Simulation summary

Within DFT-r2SCAN, Al₂AuCo₂IrMn₂ (space group No. 115) is found to have a volume of 13 Å³/atom.

Within N12-SX, the (110) surface of Cs2LuAgF6 (space group Fm-3m) (9.7 Å film) is found to have an EA of 2.8 eV.

Ga₃TeSeS (space group No. 8) was studied in r2SCAN+D3(BJ), where its volume equals 26 Å³/atom.

The (0 1 0) surface plane of RhSc₃ (space group No. 62) (film thickness 8.4 Å) was studied in DFT-r2SCAN, where its surface energy σ equals 1.4 J/m^2.

Within DFT (LDA), neutral yttrium on the copper site (Y_Cu) in CuRu₃Y₂ (space group No. 166) (24-atom supercell) is found to have a DOS within ~0.4 eV of EF of 1.033 states/eV per atom.

The (0 0 1) surface plane of AlAg (space group No. 227) (film thickness 6.0 Å) was studied in r2SCAN+D4, where its electron work function equals 4.3 eV.

Within DFT-r2SCAN, Bi₃GaIn₂ (space group No. 10) is found to have a mean Ga–neighbor distance (12 nearest neighbors) of 3.412 Å.

The (0 1 0) surface plane of BiHfSr₂O₆ (space group No. 14) (film thickness 6.0 Å) was studied in WC (remark: doubtful: it includes the strain energy of another functional's geometry), where its surface energy σ equals 1.1 J/m^2.

Within DFT (LDA), the (110) surface of TiVCrMn (space group F-43m) (4.1 Å film) is found to have a DOS within ~0.2 eV of EF of 1.499 states/eV per atom.

Within r2SCAN+SOC, a silicon atom occupying a bismuth lattice site (Si_Bi) (next to 8 Bi and 4 Ca) in Bi₆LaCa (space group No. 123) (substitution level 1/24) is found to have a DOS within ~0.4 eV of EF of 0.583 states/eV per atom.

Within DFT-r2SCAN, a rhenium atom occupying an yttrium lattice site (Re_Y) in YVO₄ (yttrium orthovanadate) (space group No. 141) (substitution level 1/8) (remark: doubtful) is found to have a net spin magnetic moment per cell of 2 μ_B and a maximum local spin moment of 1.556 μ_B.

beta-ZrSi (space group Cmcm) was studied in DFT-r2SCAN, where its calculated band gap Eg equals 0.0 eV. Measurements on ZrSi (phase not stated) find a band gap of 0 eV (metallic, no gap).